{"compound": "Ga₆P₅SCl", "space_group": "Pmn2₁", "method": "r2SCAN+D4", "net moment [μB/atom]": 0.00}
{"compound": "ordered Mg₀.₅Hg₀.₅O", "space_group": "R-3m", "method": "HSE06", "calculated band gap [eV]": 3.30}
{"compound": "Y₂Tl₂C", "space_group": "P-3m1", "method": "r2SCAN+rVV10", "density [g/cm³]": 8.57, "energy above competing phases [meV/atom]": 21, "cohesive energy [eV/atom]": 4.68, "states at Fermi level [per eV per atom]": 0.49}
{"compound": "Sr₄MgRh₆Sb₆", "space_group": "Im-3m", "method": "r2SCAN", "density [g/cm³]": 7.53, "energy above competing phases [meV/atom]": 60, "cohesive energy [eV/atom]": 4.12, "states at Fermi level [per eV per atom]": 0.32}
{"compound": "zircon-type ScPO4", "space_group": "I41/amd", "observed": "density = 3.7 g/cm³ (tetragonal)", "method": "HSE06", "calculated least direct gap [eV]": 6.99, "density [g/cm³]": 3.69, "energy above competing phases [meV/atom]": -121}
{"compound": "Rb₂Te₉", "space_group": "C2", "method": "r2SCAN+rVV10", "remark": "without LO-TO splitting", "top optical phonon [cm-1]": 155}
{"compound": "PbHfSe3", "space_group": "Cmcm", "method": "r2SCAN", "volume [Å³/atom]": 26.2}
{"compound": "AgBiS2", "space_group": "R-3m", "method": "r2SCAN, of the electrons alone", "refractive index": 3.826, "birefringence": 0.472}
{"compound": "PdBr₂F", "space_group": "Immm", "method": "HSE06+D3", "volume [Å³/atom]": 21.2}
{"compound": "rhombohedral sodium azide", "method": "r2SCAN", "volume [Å³/atom]": 14.7}
{"compound": "ScRh₃H₅", "space_group": "P-42m", "method": "r2SCAN", "volume [Å³/atom]": 8.5}
{"compound": "Ca₂Ni₃O₈", "space_group": "C2/m", "system": "temperature: 300", "method": "Boltzmann equation in PET-MAD, on a structure that the potential relaxed and DFT didn't", "share of the lattice thermal conductivity that is tunnelling between modes at 300 K by the Boltzmann equation in a learned potential [%]": 2, "share of the heat-carrying phonons' scattering that is by four-phonon collisions at 300 K by the Boltzmann equation in a learned potential [%]": 3, "free path beyond which half of the heat is carried at 300 K by the Boltzmann equation in a learned potential [nm]": 52.3}